compound  case  method  ⁹Be isotropic hyperfine interaction constant a [MHz]  axial hyperfine constant (A∥ − a_iso)/2 of the ⁹Be nucleus [MHz]  ⁹Be quadrupole coupling constant [MHz]  Voronoi spin population of the atom [electrons]
aluminum nitride  Y_Al–Be_Al complex, charge 0, spin 1/2, about C1 symmetry, nucleus: Be with 4 N at 1.79 to 1.83 Å, part of the defect, 1.83 Å from the atom with the most spin  PBEsol on HSE06 geometries  3.13  -0.52  0.49  0.002
diamond (carbon)  Be_C–Be_C complex, charge 0, spin 1, about C3v symmetry, nucleus: Be with 6 C at 1.60 to 2.04 Å and 1 Be at 1.86 Å, part of the defect, 3.12 Å from the atom with the most spin  r2SCAN on HSE06 geometries  0.89  0.55  2.27  0.044